{"compound": "BN", "space_group": "F4̄3m", "system": "Si–vacancy complex (SiB–VB), charge +1, spin 3/2, about Cs symmetry, nucleus: B with 4 N at 1.53 to 1.58 Å, 3.1 Å from the atom with the most spin, mean of 4 alike", "method": "HSE06 hybrid DFT", "remark": "in a test radical the isotropic part was over 25% off the all-electron value", "isotropic component of the boron-11 hyperfine interaction [MHz]": -6.76, "A_dip(¹¹B) (A∥ = A_iso + 2A_dip) [MHz]": 1.07}